Calculated properties

formula & symmetry & case & theory & remark & calculated band gap [eV] \\
\hline
ZrS$_{2}$I$_{2}$ & P$\bar{1}$ & - & HISS & - & 2.50 \\
Zn$_{2}$As$_{2}$O$_{7}$ & P$\bar{1}$ & - & HSE06 & - & 4.09 \\
CoNi$_{2}$Se$_{4}$ & C2/m & (001) face, 5.3 Å slab & r2SCAN+SOC & - & 0.00 \\
Ag2CdGeSe2Te2 & Fmm2 & (110) surface, 6.1 Å film & HSE06 & - & 1.70 \\
NbRu2NiAl2 & Amm2 & (010) surface, 4.2 Å film & r2SCAN & - & 0.00 \\
Pb2MgGeSe2S2 & C2 & - & HSE06 & - & 0.70 \\
Sc3Rh2In3 & P-62m & (10-10) surface, 6.4 Å film & r2SCAN+SOC & - & 0.00 \\
Mn$_{2}$ZnC & R$\bar{3}$m & - & PBEsol+DMFT & - & 0.00 \\
MoCrC & P3m1 & - & r2SCAN & - & 0.00 \\
Nb$_{3}$Ir$_{4}$Zn & P4/mmm & (110) face, 6.1 Å slab & HSE12 & - & 0.00 \\
Ag$_{3}$Te & I4/mmm & (100) face, 6.4 Å slab & HSE06 & - & 0.00 \\
Sr$_{2}$CN$_{2}$F$_{2}$ & P$\bar{3}$m1 & (11$\bar{2}$0) face, 6.0 Å slab & GW (G0W0@r2SCAN) & doubtful & 5.19 \\
NbCu$_{2}$ & P6/mmm & (11$\bar{2}$0) face, 6.4 Å slab & r2SCAN+SOC & - & 0.00 \\
SrAgBiSe$_{3}$ & P2$_{1}$/m & - & HISS+SOC & - & 1.07 \\
Ba$_{2}$Zn$_{2}$O$_{2}$SeTe & P3m1 & (11$\bar{2}$0) face, 8.4 Å slab & PBEsol & - & 2.20 \\
Ba$_{4}$Mg$_{3}$Ag & P4/mmm & (110) face, 11.9 Å slab & HISS & - & 0.00 \\